First-principles data

(100)-oriented B₆Sr surface in Pm-3m, no. 221, slab: large
functional: r²SCAN
adsorption energy of O by r2SCAN: -2.617 eV

Mo2NiAs in C2/m, (110) surface
functional: r²SCAN
adsorption energy of O by r2SCAN: -1.14 eV
adsorption energy of N by r2SCAN: -1.12 eV
adsorption energy of N less that of O by r2SCAN: 0.015 eV

(001)-oriented Co₃DyFeGa surface in P2/m, no. 10
functional: r²SCAN
adsorption energy of O by r2SCAN: -2.16 eV
adsorption energy of N by r2SCAN: -0.94 eV
adsorption energy of N less that of O by r2SCAN: 1.219 eV

N₅Sc₆ in C2/m, no. 12, slab: large
functional: r²SCAN
adsorption energy of O by r2SCAN: -4.247 eV